Calculations on the (110) surface plane of CaP₃ (calcium triphosphide) [C2/m, #12] (thickness t = 10.6 Å) with PET-OMat-S (machine-learned potential) yield an E_surf of 0.71 J m⁻².